Calculated properties

| crystal | system | method | remark | adsorption energy (negative if bound) [eV] |
|---|---|---|---|---|
| SiH3N(CH3)2_ad on the Si termination of tetragonal WSi2(112) already bearing Cl adatoms at an areal density of 8.0 nm⁻² | cell cross-section 1.24 nm^2 | r2SCAN+rVV10//rev-vdW-DF2 | the same calculation in rev-vdW-DF2 missed its lab check on clean surfaces; the surface itself rearranges; the layer has a lower arrangement that the search missed; may include a further rebuilding of the surface | -0.42 |